{"formula": "wurtzite AlN", "sg": "P63mc", "case": "Sc on Al's site next to a vacancy of N, charge +2, spin 1/2, about Cs symmetry, nucleus: N with 4 Al at 1.82 to 1.91 Å, 4.71 Å from the atom with the most spin, mean of 2 alike", "xc": "r2SCAN on HSE06 geometries", "¹⁴N quadrupole coupling constant e²qQ/h [MHz]": 0.31, "net unpaired spin inside the atomic Voronoi polyhedron [electrons]": 0.026}